| compound | symmetry | system | theory | calculated band gap [eV] |
|---|---|---|---|---|
| silane | I-43m | -2.4% biaxial strain in the (111) plane | revPBE0 | 9.0 |